LAK on r2SCAN geometries run on amorphous form of InGaZnO4, O atom (bonded to 1 In and 3 Ga; to 3 Ga without the defect; 3.47 Å from the defect) at an O vacancy (charge +2; the missing O was bonded to 1 Ga and 2 Zn; nearest metals Zn at 2.6 Å, Zn at 2.8 Å, Zn at 2.9 Å, Ga at 2.9 Å and Ga at 3.5 Å) (remark: such values missed their lab check; a learned potential made the glass) finished: ¹⁷O quadrupole coupling constant (C_Q) = 2.11 MHz